## α-cristobalite SiO₂ (101) with silanol number α_OH = 4.9 nm⁻² (single silanols), C atom (in C10H24N3W; bonded to N and 3 C; one of 2 alike) of the adsorbed product of the step O-H* + W(NtBu)2(NMe2)2 → O-W(NtBu)2(NMe2)* + HNMe2, coverage 0.61 per nm²
PBEsol ΔSCF on r2SCAN+rVV10 geometries results
remark: its lab check passed, but had no case like this; the product may have lower forms
core-level C 1s binding energy (from the vacuum level of the adsorbate-free surface, calibrated to one measured line): 291.24 eV

## bare Ru(0001), C atom (in CH3; bonded to 3 H, and to 3 Ru of the surface) of reacted ZnMe2 (split into CH3Zn (on Ru) and CH3 (on Ru)), coverage 0.99 per nm²
PBEsol ΔSCF on r2SCAN+rVV10 geometries results
remark: its lab check passed, but had no case like this; other products may be lower
core-level C 1s binding energy (from the Fermi level, calibrated to one measured line): 284.21 eV